First-principles data

crystal, space group, system, theory, remark, result
Ba3TiS4O, R3m, -, DFT-r2SCAN, -, lowest q = 0 optical phonon frequency ν_opt (minus sign if imaginary) 29.13 cm^-1
ordered KLiSe0.5Te0.5, #99, +1.2% axial strain in the [110] direction, DFT-r2SCAN, without LO-TO splitting, highest phonon wavenumber at q = 0 (without LO–TO splitting) 347 cm^-1
NaLi2BrI2, #139, under an applied pressure of 2 GPa, DFT-r2SCAN, -, volume change -7.700 %
KLaBaF6, #143, -, DFT (LDA), doubtful: it includes the strain energy of another functional's geometry, ΔH_f -4.00 eV atom⁻¹
Hf2PtS3Se3, P3m1, -, rVV10, -, calculated minimum direct band gap 1.213 eV
AgHSe, #39, under biaxial strain of +2% in the (100) plane, HSE06+D3(BJ), doubtful: it relaxed to a cell whose proportions differ from the given one's by over 8%, calculated minimum direct band gap 2.642 eV; energy difference ΔE with respect to the unstrained lattice 0.732 meV/atom; mean biaxial stress (tension positive) 0.277 GPa
V2TaNbC4, P2/m, -, OFR2, -, volume per atom 10.1 Å³ per atom
KZn4Sb3, #123, -, DFT-PBEsol, without LO-TO splitting, highest phonon wavenumber at q = 0 (without LO–TO splitting) 187 cm^-1
CdHfN2, #122, -, DFT-r2SCAN, -, m_e* 0.47 m_e
YTlSSe, #187, -1.2% axial strain in the [0001] direction, DFT-PBEsol, without LO-TO splitting, highest phonon wavenumber at q = 0 (without LO–TO splitting) 278 cm^-1
ordered SrTa0.5Nb0.5F7, #6, -, DFT-r2SCAN, -, average high-frequency dielectric constant 2.434; direction-averaged n(0) 1.560
TaS, #8, -, DFT-PBEsol, -, calculated band gap 0.00 eV
MgV4GaC2, #187, -, DFT-PBEsol, -, compression modulus 151 GPa
ordered Sn0.5Ge0.25Si0.25, #42, under biaxial strain of -1.5% in the (100) plane, GFN1-xTB (tight binding), doubtful: it relaxed to a cell whose proportions differ from the given one's by over 8%, volume per atom 27.8 Å³ per atom
Cu2HgTiSSe3, #8, strained +3% in shear between [001] and [010], SevenNet-l3i5+D3(BJ) (machine-learned potential), without LO-TO splitting, highest phonon wavenumber at q = 0 (without LO–TO splitting) 411 cm^-1
Cs2NaZnF6, #225, under an applied pressure of 16 GPa, DFT-HSE06, without LO-TO splitting, highest phonon wavenumber at q = 0 (without LO–TO splitting) 497 cm^-1
WPt4Al3, #123, -, optB88-vdW, -, calculated band gap 0.00 eV
NaLi2Ta3O6, #8, -, GAM, without LO-TO splitting, highest phonon wavenumber at q = 0 (without LO–TO splitting) 598 cm^-1
Ti2BTe, R-3m, -, DFT-r2SCAN, -, density 5.961 g/cm^3; mean nearest-neighbour distance 2.427 Å; cell length a 3.449 Å; c-axis lattice parameter 18.99 Å; ⟨d⟩ from the Ti site to its 3 NNs 2.284 Å
CdSe, #152, -, DFT-r2SCAN, without LO-TO splitting, highest phonon wavenumber at q = 0 (without LO–TO splitting) 200 cm^-1
ordered Zn0.75Cd0.25S0.25Se0.25Te0.5, #8, -, revPBE0, -, calculated band gap 2.34 eV
Sr2NiCuSb2, #187, "under biaxial strain of +2.4% in the (0001) plane, other dimensions fixed", DFT-PBEsol, -, "near-Fermi-level density of states (DOS, window half-width ≈ 0.2 eV) 0.672 states/eV per atom; energy difference ΔE with respect to the unstrained lattice 15.37 meV/atom; mean biaxial stress (tension positive) 3.832 GPa"
Zr2SnS2Se4, P3m1, +1.2% uniaxial strain along [11-20], r2SCAN+D3(BJ), -, energy difference ΔE with respect to the unstrained lattice 1.258 meV/atom; stress along the uniaxial loading direction (positive for tension) 1.341 GPa
Sr2CaZn2P4, #12, -, DFT-PBEsol, -, G_Hill 38.56 GPa; aggregate Young's modulus Y (VRH) 95.59 GPa; highest Γ-point phonon frequency of the simulation cell 394.7 cm^-1; formation energy referenced to the C2/m phases of Sr3Zn2P4 and Ca3Zn2P4 -9.211 meV/atom; Hill-averaged Poisson ratio 0.239; aggregate compressional wave velocity V_P 5.247 km/s
Au2CdSnS3Se, #8, at the lattice parameters of Ag2CdSnS3Se, DFT-HSE06, -, calculated band gap 0.95 eV
ordered Na0.5Li0.5NbO3, #146, -, DFT-r2SCAN, -, volume per atom 12.0 Å³ per atom
ScCa2BiO6, #146, strained +2.25% in shear between [0001] and [11-20], QSGW, -, calculated minimum direct band gap 5.347 eV
Mn6GaSn2Si3, #65, under an applied pressure of 16 GPa, DFT-PBEsol, -, volume per atom 11.7 Å³ per atom
Ga3Al2N2Sb3, R3m, -, AM05, -, "near-Fermi-level density of states (DOS, window half-width ≈ 0.2 eV) 0.235 states/eV per atom"
AgCu5, P4/mmm, -, r2SCAN+SOC, -, ΔH_f 0.06 eV atom⁻¹
Ga2Se2S, #8, -, rVV10, -, volume per atom 23.3 Å³ per atom
SrMgCdAs2O8, R3, -, DFT-PBEsol, -, m_e* 0.34 m_e